First-principles data

We ran r2SCAN on Zr6FeAl2H10 (P-62c) and found that its ΔH_f is -0.47 eV/atom. We ran r2SCAN+U+rVV10 on Cr(BF4)Cl (C2/m) and found that its ΔH_f is -2.58 eV/atom. When Sc3AsO7 (C2221) is calculated with r2SCAN, the ΔH_f is -3.08 eV/atom. We ran r2SCAN on ScAgAu2Al2 (P-3m1) and found that its ΔH_f is -0.54 eV/atom. When Tl2Ag2PdO6 (C2/m) is calculated with r2SCAN, the ΔH_f is -0.52 eV/atom. When Tl3NpGe2Se6 (C2/m) is calculated with r2SCAN+rVV10, the ΔH_f is -0.64 eV/atom. We ran r2SCAN on K3EuSb2O6 (P-3m1) and found that its ΔH_f is -2.02 eV/atom. We ran r2SCAN+rVV10 on CuC3H6S3I (P-1) and found that its ΔH_f is -0.09 eV/atom. When Ba12IrAg6 (R-3) is calculated with r2SCAN, the ΔH_f is -0.18 eV/atom. We ran r2SCAN on YIr3Si2 (Imma) and found that its ΔH_f is -1.04 eV/atom. We ran r2SCAN on CaNi2Sn2 (I4/mmm) and found that its ΔH_f is -0.36 eV/atom. When yttrium monoxide (Fddd) is calculated with r2SCAN, the ΔH_f is -3.15 eV/atom. We ran r2SCAN on SrZn2N2 (C2/m) and found that its ΔH_f is -0.40 eV/atom. We ran r2SCAN on CaPdSn2 (Cmcm) and found that its ΔH_f is -0.69 eV/atom. When K6SrCl8 (Fm-3m) is calculated with r2SCAN+rVV10, the ΔH_f is -2.40 eV/atom. When Ca2AuZn (P21/m) is calculated with r2SCAN, the ΔH_f is -0.56 eV/atom.